Computed values

compound; symmetry; method; remark; formation energy from the elements [eV atom⁻¹]
As2 Ga1 In3 N2; No. 8; HSE06; -; -0.1
Al6 Cu1 Rh1; No. 225; HSE06; -; -0.3
Cl2 F4 K2 S1; No. 87; HSE06; -; -1.7
Sr2LaCu; P4mm; LDA; -; 0.0
TiRuIrGa; F-43m; HSE06; doubtful: it includes the strain energy of another functional's geometry; -1.1
K2 Pb2 Se4 Sr1; No. 12; r²SCAN+rVV10; -; -1.2
SrPtNi; Imma; SCAN; doubtful: it includes the strain energy of another functional's geometry; -0.5
C2 K1 O6 Sc1; No. 148; LDA; -; -2.4